Calculated properties

compound	space group	system	method	result
GaTiO3F	P4/m	-	r2SCAN	volume 13 Å³/atom
Ba4Sc2Hf2O11	Ima2	-	r2SCAN	magnetic moment 0.0 μB/atom
Mn3FeCo4	P4/mmm	(110) surface	r2SCAN	surface energy 2.5 J/m2
Ruddlesden-Popper Ca4Ti3O10	-	interstitial copper atom	the study of a defect (r2SCAN, against HSE06's band edges)	defect's formation energy in mid-gap, under the growth that favours it 1.61 eV; mid-gap cost of interstitial Cu from its element 1.61 eV
NaLaCdTeO6	Pc	-	HSEsol	theoretical band gap 4.2 eV
YMnZr5Mo11O48	Cm	-	r2SCAN+rVV10	magnetic moment 0.0 μB/atom
Cd2SnGeAs4	I-4	-	r2SCAN+rVV10	elongation of the equilibrium shape 1; flatness of the equilibrium shape 1.01; share of the equilibrium shape on its main form of face 32 %; mean surface energy of the equilibrium shape 0.73 J/m²; formation energy of a 5 nm particle -0.004 eV per atom; sphericity of the equilibrium shape 0.96
rubidium tribromide	Pnma	-	r2SCAN+rVV10	bulk modulus 14 GPa
(0001)-oriented Mg3Ta2Mo2Si2N10 surface	P-3m1	-	r2SCAN	surface energy 0.1 J/m2
(100)-oriented calcium yttrium aluminate surface	I4mm	-	r2SCAN	ionization potential 5.0 eV
ZnGa4SnSi3O15	P21/m	-	HSE06	formation energy -2.2 eV/atom
Li11Mg2Ga5Al6O24	C2/m	-	r2SCAN	formation energy -2.6 eV/atom
Y2AcSeS3	Cmcm	-	r2SCAN	volume 26 Å³/atom
NpZrN2	R-3m	-	r2SCAN	volume 13 Å³/atom
(011)-oriented Li13Zn11N12 surface	P1	-	PBEsol	surface energy 0.8 J/m2
GaSiTe	P-3m1	-	the study of doping limits (r2SCAN+rVV10, against HSE06's band edges)	n-type doping limit below the conduction-band bottom 0.17 eV; p-type doping limit above the valence-band top -0.77 eV